{"compound": "GaCuOS", "space_group": "R-3m", "method": "hybrid DFT (HSE06)", "density of states within about 0.2 eV of the Fermi level [states/eV per atom]": 0.056}
{"compound": "YCu3Al2", "space_group": "Cmmm", "method": "OFR2", "density of states within about 0.2 eV of the Fermi level [states/eV per atom]": 0.383}
{"compound": "Au2Pd2In", "space_group": "C2/m", "method": "optB88-vdW", "density of states within about 0.2 eV of the Fermi level [states/eV per atom]": 0.374}
{"compound": "rhombohedral Sb", "space_group": "R-3m", "system": "+1.12% shear strain between [1-100] and [0001]", "method": "optB88-vdW", "density of states within about 0.2 eV of the Fermi level [states/eV per atom]": 0.063, "energy relative to the unstrained cell [meV/atom]": 0.352, "shear stress [GPa]": 0.320}
{"compound": "Ca3Ru2Au", "space_group": "P4/mmm", "method": "DFT (LDA)", "density of states within about 0.2 eV of the Fermi level [states/eV per atom]": 0.985, "spin polarisation near the Fermi level [%]": -16.87, "largest spin moment on one atom [μB]": 0.841}
{"compound": "Y3Ir2Pd", "space_group": "P4/mmm", "method": "DFT-PBEsol", "remark": "doubtful", "density of states within about 0.2 eV of the Fermi level [states/eV per atom]": 0.478}
{"compound": "ScZr2Al", "space_group": "I-4m2", "method": "M06-SX", "density of states within about 0.2 eV of the Fermi level [states/eV per atom]": 0.479, "mean Fermi velocity [10⁵ m/s]": 2.855}
{"compound": "TiIrGe", "space_group": "P-6m2", "system": "+1.5% uniaxial strain along [0001], other dimensions held", "method": "DFT-PBEsol", "density of states within about 0.2 eV of the Fermi level [states/eV per atom]": 0.700, "mean Fermi velocity [10⁵ m/s]": 4.010, "energy relative to the unstrained cell [meV/atom]": 3.789, "uniaxial stress, positive in tension [GPa]": 5.144}
{"compound": "MgLa2FeO6", "space_group": "R-3", "method": "DFT-PBEsol", "density of states within about 0.2 eV of the Fermi level [states/eV per atom]": 0.515, "spin polarisation near the Fermi level [%]": -100, "shear modulus (Hill average) [GPa]": 62.19, "Young's modulus (Hill average) [GPa]": 166.2, "elastic constant C11 [GPa]": 246.4, "elastic constant C12 [GPa]": 141.3}
{"compound": "TiZr3", "space_group": "Pmm2", "method": "DFT (r2SCAN)", "density of states within about 0.2 eV of the Fermi level [states/eV per atom]": 0.956, "Drude plasma energy (mean over directions) [eV]": 3.680, "resistivity times mean free path, ρλ (mean over directions) [10⁻¹⁶ Ω m²]": 15.04}
{"compound": "TiTa2Mo", "space_group": "F-43m", "method": "DFT (r2SCAN)", "density of states within about 0.2 eV of the Fermi level [states/eV per atom]": 1.435, "mean Fermi velocity [10⁵ m/s]": 4.708, "Drude plasma energy (mean over directions) [eV]": 7.605, "resistivity times mean free path, ρλ (mean over directions) [10⁻¹⁶ Ω m²]": 4.585}
{"compound": "PdTeSe", "space_group": "P3m1", "method": "r²SCAN+SOC", "density of states within about 0.2 eV of the Fermi level [states/eV per atom]": 0.411, "mean Fermi velocity [10⁵ m/s]": 5.614}
{"compound": "V2CuC", "space_group": "R-3m", "method": "DFT (LDA)", "density of states within about 0.2 eV of the Fermi level [states/eV per atom]": 0.761, "mean Fermi velocity [10⁵ m/s]": 2.775}
{"compound": "InBi (indium bismuthide)", "space_group": "P4/nmm", "system": "+2.25% shear deformation between [100] and [001]", "method": "hybrid DFT (HSE06)", "remark": "doubtful", "density of states within about 0.2 eV of the Fermi level [states/eV per atom]": 0.209}
{"compound": "SrCaZn2Sn2", "space_group": "P3m1", "method": "BEEF-vdW", "density of states within about 0.2 eV of the Fermi level [states/eV per atom]": 0.159}
{"compound": "MgYZn2Ga", "space_group": "I-4m2", "method": "DFT-PBEsol", "density of states within about 0.2 eV of the Fermi level [states/eV per atom]": 0.459, "shear modulus (Hill average) [GPa]": 38.60, "Young's modulus (Hill average) [GPa]": 98.49, "elastic constant C11 [GPa]": 108.9, "elastic constant C12 [GPa]": 53.51, "elastic constant C13 [GPa]": 55.14}